a-Hf2Si2O5N2, reaction Si-N + HBr → Si-Br + H-N of one molecule with one Si-N bond, for a single 1.69 Å bond selected for its low transition-state energy, attacked Si coordinated by 3 O and 1 N, leaving N by 1 Si and 3 Hf at 95°, 97° and 138° to that bond by r2SCAN on r2SCAN+rVV10 geometries (remark: the same calculation in r2SCAN+rVV10 missed its lab check on reaction energies; a learned potential made the glass; the search is unsure in glasses with a metal; the molecule splits at another bond first; the attacked bond doesn't fully break) -> net reaction energy E_rxn (reference: molecule in vacuum and empty glass matrix, negative values favorable) 0.49 eV
a-HfSiO4, reaction Hf-O + CH3OH → Hf-OCH3 + H-O of one molecule with one Hf-O bond, lowest value found among bonds of this type by r2SCAN on r2SCAN+rVV10 geometries (remark: the same calculation in r2SCAN+rVV10 missed its lab check on reaction energies; a learned potential made the glass; the search is unsure in glasses with a metal; the attacked bond doesn't fully break) -> net reaction energy E_rxn (reference: molecule in vacuum and empty glass matrix, negative values favorable) -1.02 eV
reaction Si2H6* → 2 SiH3* on Si-terminated C54-TiSi2(111) precovered with 5.9 I per nm², 1.36 nm² surface supercell by rev-vdW-DF2 (remark: not checked against measurements; the surface itself rearranges; the layer has a lower arrangement that the search missed) -> reaction energy for separately adsorbed reactants and products -0.53 eV
clean surface of amorphous HfO2, ligand transfer O* + BF3 → O-BF2* + F*, which hands F to a top Hf atom (originally bonded to 5 O), surface unit cell of 1.19 nm² by r2SCAN+rVV10 (remark: not checked against measurements; one patch of a glass that a learned potential made) -> energy of reaction, separated reactants to product -2.73 eV, minimum ΔE_rxn over the sites sampled (separated reactants → product) -3.52 eV